First-principles data

InGaS2 [R3m] by HSE06@PBE => calculated VBM–CBM gap 1.63 eV